DFT results

substitutional Cl on the Ni site at the Σ5(210)[001] symmetric tilt grain boundary of CsCl-type NiAl, solute coverage 1.36 atoms/nm² by r²SCAN (remark: not checked against measurements) -> E<sub>seg</sub> at the most stable site vs. the same site type in bulk NiAl (negative if bound) -1.43 eV